DFT results

Q: What does DFT-r2SCAN give for NaF2 (space group Immm)?
A: The hole eff. mass (b direction) is 0.62 m_e, the m*h,∥c is 9.7 m_e and the hole eff. mass (a direction) is 11 m_e.

Q: What does DFT-r2SCAN give for ordered W0.5Mo0.5B (space group I-4m2)?
A: The W 5d partial density of states at the Fermi level per eV per W atom is 0.42, the Mo 4d partial density of states at the Fermi level per eV per Mo atom is 0.61 and the B 2p partial density of states at the Fermi level per eV per B atom is 0.077.

Q: What does DFT-r2SCAN give for Fe5ZnAl6 (space group Cmmm)?
A: The closest Fe–Al contact distance is 2.58 Å, the closest Fe–Zn contact distance is 2.60 Å and the shortest Al–Al distance is 2.61 Å.

Task: estimate the DFT-r2SCAN result for BaLa2MgO5 (space group Immm).
Answer: calculated energy band gap 3.04 eV

Q: What does DFT-r2SCAN give for Fe3Rh4Si (space group I4/mmm)?
A: The R at λ = 450 nm is 55 %, the R at λ = 550 nm is 53 %, the R at λ = 633 nm is 54 % and the R at λ = 650 nm is 53 %.

Task: estimate the r2SCAN shifted to the HSE06 gap + spin-orbit coupling result for CH3NH3SnI3 (space group Pm).
Answer: calculated E_onset − Eg 0.01 eV, direct absorption edge (α = 10 μm⁻¹) 1.61 eV, optical absorption coefficient for vertical transitions at a wavelength of 589 nm 23 per μm and limiting efficiency of a 0.5-micrometre-thick solar cell based on the direct absorption spectrum 11.8 %

Q: What does DFT-r2SCAN give for Ru-99 Mossbauer data on SmRu4B4 (space group I41/acd)?
A: The Ru isomer shift relative to Ru metal is -0.23 mm/s, the e²qQ for Ru is -0.44 mm/s, the EFG tensor eigenvalue Vzz for Ru is -5.66 ×10²¹ V/m² and the Ru-site field-gradient asymmetry parameter is 0.85.

Q: What does DFT-r2SCAN give for Y4Rh3Au (space group P4/mmm)?
A: The mean atomic volume is 20.7 Å³ per atom.

Task: estimate the DFT-r2SCAN result for TiTaCAs (space group P-3m1).
Answer: average net Bader charge per Ti atom 1.60 e, average net Bader charge per Ta atom 1.63 e, average net Bader charge per C atom -2.02 e and average net Bader charge per As atom -1.21 e

Q: What does DFT-r2SCAN give for SrGaGe (space group P3m1)?
A: The plasma energy ħω_p is 3.94 eV, the rms electron group velocity at EF is 6.24 ×10⁵ m/s, the ρλ is 20.4 ×10⁻¹⁶ Ω m², the minimum plasma energy ħω_p is 3.78 eV, the maximum plasma frequency is 4.03 eV and the product of bulk resistivity and mean free path (ρ0λ) along the optimal axis is 19.5 ×10⁻¹⁶ Ω m².

Q: What does DFT-r2SCAN give for PdAu2Zn2 (space group R-3m)?
A: The stiffness matrix element C11 is 225 GPa, the stiffness matrix element C12 is 130 GPa, the stiffness matrix element C13 is 107 GPa, the stiffness matrix element C33 is 160 GPa, the stiffness matrix element C44 is 41.4 GPa and the stiffness matrix element C14 is -33.5 GPa.

Task: estimate the DFT-r2SCAN result for La3Rh2Ge7 (space group Cmmm).
Answer: R at λ = 450 nm 51 %, R at λ = 550 nm 53 %, R at λ = 633 nm 55 % and R at λ = 650 nm 55 %

Q: What does r2SCAN+rVV10 shifted to the HSE06 gap give for C10H8FeN4O2 (space group P-1)?
A: The calculated E_onset − Eg is 0.05 eV, the direct absorption edge (α = 10 μm⁻¹) is 3.29 eV, the optical absorption coefficient for vertical transitions at a wavelength of 589 nm is 0.00 per μm and the limiting efficiency of a 0.5-micrometre-thick solar cell based on the direct absorption spectrum is 7.9 %.

Task: estimate the DFT-HSE06 result for BaCrWO6 (space group C2).
Answer: calculated energy band gap 2.71 eV

Task: estimate the DFT-HSE06 result for ZnMnF4 (space group P21/c).
Answer: calculated direct band gap 4.48 eV

Q: What does DFT-r2SCAN give for Zr2Ti5Co2Zn (space group P4/mbm)?
A: The DOS(EF) is 1.06 per eV per atom.

Q: What does DFT-r2SCAN give for ScGaO3 (space group P63cm)?
A: The electron density-of-states effective mass is 0.45 m_e, the effective density of states in the conduction band at 300 K is 7.6e+18 cm⁻³, the energy separation between the two lowest conduction bands is 0.87 eV, the effective mass (holes) is 2.8 m_e, the DOS effective mass m*_DOS (holes) is 8.8 m_e and the effective valence band density of states (300 K) is 6.6e+20 cm⁻³.

Q: What does DFT-HSE06 give for Cs2RhCl4F2 (space group C2/m)?
A: The largest sphere-integrated Rh moment magnitude is 0.61 μ_B.

Q: What does DFT-r2SCAN give for CuInTi4Se8 (space group R3m)?
A: The closest Cu–Se contact distance is 2.37 Å, the closest Ti–Se contact distance is 2.51 Å and the closest In–Se contact distance is 2.56 Å.

Q: What does DFT-HSE06 give for ScTaRh2Bi2 (space group Pmn21)?
A: The calculated direct band gap is 1.16 eV, the bandgap calculated with spin–orbit coupling (SOC) is 0.97 eV and the calculated smallest same-k valence-to-conduction gap with SOC is 1.13 eV.

Task: estimate the r2SCAN+U result for MnAlO4 (space group I41md).
Answer: real part of the relative permittivity at 633 nm 5.7 and absorptive part ε2 of the complex permittivity for 633 nm light 2.2

Task: estimate the DFT-r2SCAN result for Ti2NbCu (space group P4/mmm).
Answer: width of the energy range where the principal components of Re ε differ in sign 0.00 eV and average interband ε₂ between 800 and 2500 nm 49

Task: estimate the r2SCAN+U result for Cs3Mn4P12O36 (space group Cm).
Answer: pressure derivative of the band gap -29.1 meV/GPa, calculated volumetric deformation potential of the energy gap 0.97 eV, calculated rate of change of the minimum vertical gap with the natural logarithm of volume 1.17 eV, normalized volume derivative of the magnetic moment, (V/M)(dM/dV) 0.01 and B 33.4 GPa

Q: What does DFT-r2SCAN give for CuPSe2 (space group Pnma)?
A: The number of 3d electrons per copper atom in filled states is 9.7, the occupied Cu 3d band center relative to the Fermi level is -2.01 eV, the number of 3p electrons per phosphorus atom in filled states is 3.1, the number of 4p electrons per selenium atom in filled states is 4.5 and the occupied Se 4p band center relative to the Fermi level is -3.28 eV.